Computed values

crystal; space group; case; theory; remark; result
monoclinic LiYO₂; -; electrons; r2SCAN + SOC; -; "S at carrier concentration 1e+18 cm⁻³ and T = 600 K -495 μV K⁻¹; S at carrier concentration 1e+19 cm⁻³ and T = 600 K -299 μV K⁻¹; S at carrier concentration 1e+20 cm⁻³ and T = 600 K -125 μV K⁻¹"
ordered Ba₀.₈Sr₀.₂Te; R3̄m; electrons; r2SCAN + SOC; -; "S at carrier concentration 1e+18 cm⁻³ and T = 600 K -572 μV K⁻¹; S at carrier concentration 1e+19 cm⁻³ and T = 600 K -374 μV K⁻¹; S at carrier concentration 1e+20 cm⁻³ and T = 600 K -184 μV K⁻¹; S at carrier concentration 1e+21 cm⁻³ and T = 600 K -61 μV K⁻¹"
SrNbO₂N; Ima2; holes; r2SCAN + SOC; -; "S at carrier concentration 1e+18 cm⁻³ and T = 600 K 750 μV K⁻¹; S at carrier concentration 1e+19 cm⁻³ and T = 600 K 551 μV K⁻¹; S at carrier concentration 1e+20 cm⁻³ and T = 600 K 353 μV K⁻¹; S at carrier concentration 1e+21 cm⁻³ and T = 600 K 159 μV K⁻¹"
ZrS3; P21/m; holes; r2SCAN + SOC; -; "S at carrier concentration 1e+18 cm⁻³ and T = 600 K 722 μV K⁻¹; S at carrier concentration 1e+19 cm⁻³ and T = 600 K 525 μV K⁻¹; S at carrier concentration 1e+20 cm⁻³ and T = 600 K 330 μV K⁻¹; S at carrier concentration 1e+21 cm⁻³ and T = 600 K 154 μV K⁻¹"
Ag2CdGeTe2Se2; Fmm2; electrons; r2SCAN + SOC; The undoped crystal's own electrons and holes change the coefficient by 10 μV/K or more up to 10¹⁸ per cm³ at 300 K, up to 10¹⁹ at 600 K and up to 10¹⁹ at 900 K, and the second set's often at heavier doping and lower temperature too. Those values hang on the gap, and on giving electrons and holes the same relaxation time. r2SCAN usually makes a gap too narrow. HSE06 gives these bands a gap of 0.41 eV; "S at carrier concentration 1e+18 cm⁻³ and T = 600 K -47 μV K⁻¹; S at carrier concentration 1e+19 cm⁻³ and T = 600 K -102 μV K⁻¹; S at carrier concentration 1e+20 cm⁻³ and T = 600 K -91 μV K⁻¹"
Mg₂Ga₂Se₅; P3̄m1; holes; HSE06 + SOC; -; "S at carrier concentration 1e+18 cm⁻³ and T = 600 K 576 μV K⁻¹; S at carrier concentration 1e+19 cm⁻³ and T = 600 K 380 μV K⁻¹; S at carrier concentration 1e+20 cm⁻³ and T = 600 K 205 μV K⁻¹; S at carrier concentration 1e+21 cm⁻³ and T = 600 K 104 μV K⁻¹"
SrGeF₆; R3̄; holes; HSE06 + SOC; The holes are so heavy that they may hop rather than move in bands, which the calculation assumes; "S at carrier concentration 1e+18 cm⁻³ and T = 600 K 900 μV K⁻¹; S at carrier concentration 1e+19 cm⁻³ and T = 600 K 702 μV K⁻¹; S at carrier concentration 1e+20 cm⁻³ and T = 600 K 504 μV K⁻¹; S at carrier concentration 1e+21 cm⁻³ and T = 600 K 306 μV K⁻¹"
TiS₂; P6₃mc; holes; r2SCAN + SOC; The undoped crystal's own electrons and holes change the coefficient by 10 μV/K or more up to 10¹⁸ per cm³ at 300 K, up to 10²⁰ at 600 K and up to 10²⁰ at 900 K, and the second set's often at heavier doping and lower temperature too. Those values hang on the gap, and on giving electrons and holes the same relaxation time. r2SCAN usually makes a gap too narrow. HSE06 gives these bands a gap of 0.68 eV; "S at carrier concentration 1e+18 cm⁻³ and T = 600 K 91 μV K⁻¹; S at carrier concentration 1e+19 cm⁻³ and T = 600 K 133 μV K⁻¹; S at carrier concentration 1e+20 cm⁻³ and T = 600 K 171 μV K⁻¹; S at carrier concentration 1e+21 cm⁻³ and T = 600 K 72 μV K⁻¹"